Q: What does PET-OMat-S (machine-learned potential) give for ordered Ge0.5Si5.5C (R3m) (+1.2% (0001) biaxial strain)?
A: The energy relative to the unstrained cell is 2.997 meV/atom and the mean in-plane stress, positive in tension is 2.226 GPa.

Task: estimate the DFT (LDA) result for CoPbH3 (Cmcm) (at 4 GPa).
Answer: density of states within about 0.2 eV of the Fermi level 0.346 states/eV per atom

When SnBaO3 (Pm-3m) is measured, the smallest direct gap is 3.5 eV (single crystal, onset of direct absorption, approximate, ellipsometry).
Task: estimate the HSE06@PBE result for SnBaO3 (R-3).
Answer: calculated smallest direct gap 4.720 eV

Task: estimate the PBE+D4 result for Sb2SeTe2 (R3m) (-0.8% biaxial strain in the (0001) plane).
Answer: energy relative to the unstrained cell 0.938 meV/atom and mean in-plane stress, positive in tension -0.640 GPa